{"compound": "CaMg3Mn4O12", "space_group": "Im-3, cubic", "method": "r2SCAN+U", "density [g/cm^3]": 4.58, "decomposition energy (negative if stable) [meV per atom]": 83}
{"compound": "rock-salt cobalt monoxide", "method": "a test of r2SCAN+U's magnetic order (no splitting calculated)", "average altermagnetic spin splitting (HSE06) [eV]": 0.000}
{"compound": "Cs2KI3", "space_group": "C2/m, monoclinic", "method": "HSEsol", "formation enthalpy [eV per atom]": -1.7}
{"compound": "Cs2NaCeI6", "space_group": "Fm-3m, cubic", "method": "r2SCAN+rVV10", "formation enthalpy [eV per atom]": -1.7}